Task: estimate the r2SCAN result for the (001) surface of BaV2O6 (Pnma).
Answer: E_ads(H) on an anion -0.54 eV

Q: What does r2SCAN+U give for copper metavanadate(010) surface (P1̄) (on: anion)?
A: The E_ads(H) on an anion is -1.57 eV.